dihafnium sulfide (10-10) on a SrGd2O4(100) substrate was studied in r2SCAN+rVV10 (remark: this method failed a lab check: work of separation), where its work of interfacial separation equals 1.90 J/m². TiAlN2(001) [rock salt (100)] on a germanium difluoride (011) substrate was studied in r2SCAN+rVV10 (remark: this method failed a lab check: work of separation), where its work of interfacial separation equals 1.47 J/m². molybdenum monocarbide (11-20) on a palladium silicide (11-21) substrate was studied in r2SCAN+rVV10, where its work of interfacial separation equals 3.21 J/m², its minimum distance across the interface d_min equals 1.87 Å and its contact potential difference Φ(MoC) − Φ(Pd2Si) equals -0.82 eV. Pm-3m Ti3AlC(100) on Fm-3m PbS(100) was studied in r2SCAN+rVV10 (remark: this method failed a lab check: work of separation), where its work of interfacial separation equals 1.92 J/m². platinum(110) on an aluminum arsenide (110) substrate was studied in r2SCAN+rVV10 (remark: this method failed a lab check: work of separation), where its work of interfacial separation equals 3.13 J/m². InGaP2(100) [zincblende (110)] on a tetragonal barium titanate (110) substrate was studied in r2SCAN+rVV10, where its work of interfacial separation equals 1.20 J/m², its minimum distance across the interface d_min equals 1.97 Å and its dipole potential step across the interface equals 2.02 eV. Within r2SCAN+rVV10, magnesium(0001) on a boron suboxide (0001) substrate (remark: this method failed a lab check: work of separation) is found to have a work of interfacial separation of 2.48 J/m². Within r2SCAN+rVV10, molybdenum diselenide (0001) on an InGaO3(0001) substrate is found to have a work of interfacial separation of 0.30 J/m², a minimum distance across the interface d_min of 3.20 Å and a dipole potential step across the interface of -0.19 eV. P63/mmc V2GaC(10-10) on Fm-3m SrSe(100) was studied in r2SCAN+rVV10 (remark: this method failed a lab check: work of separation), where its work of interfacial separation equals 0.70 J/m². nickel(111) on N-ended tantalum nitride (10−12) (tungsten carbide type) was studied in r2SCAN+rVV10, where its work of separation (WoS) equals 2.75 J/m², its adhesion energy W_ad (capped at twice the metal's surface energy) equals 2.75 J/m², its contact angle θ equals 84 ° and its interfacial separation equals 1.53 Å. Within r2SCAN+rVV10, P-1 In4Sn3O12(001) on Pnma BaBr2(001) is found to have a work of interfacial separation of 0.82 J/m², a minimum distance across the interface d_min of 2.59 Å and a dipole potential step across the interface of 0.90 eV. Within r2SCAN+rVV10, tantalum disulfide (0001) on a bismuth telluride (0001) substrate (remark: this method failed a lab check: work of separation) is found to have a work of interfacial separation of 0.29 J/m². Zn(0001) on LiCl(001) (rock salt structure) was studied in r2SCAN+rVV10 (remark: this method failed a lab check: a work of adhesion's change between two substrates), where its work of separation (WoS) equals 0.28 J/m², its adhesion energy W_ad (capped at twice the metal's surface energy) equals 0.28 J/m² and its contact angle θ equals 121 °. tin(100) on C49-type hafnium disilicide (111) was studied in r2SCAN+rVV10, where its work of separation (WoS) equals 1.34 J/m², its adhesion energy W_ad (capped at twice the metal's surface energy) equals 1.19 J/m², its contact angle θ equals 0 ° and its interfacial separation equals 2.09 Å. Within r2SCAN+rVV10, 1T'-MoTe2(001) on a beryllium fluoride (10-11) substrate (remark: this method failed a lab check: work of separation) is found to have a work of interfacial separation of 0.25 J/m². Within r2SCAN+rVV10, HfW2(110) on a Cu2SiSe3(010) substrate (remark: this method failed a lab check: work of separation) is found to have a work of interfacial separation of 3.38 J/m².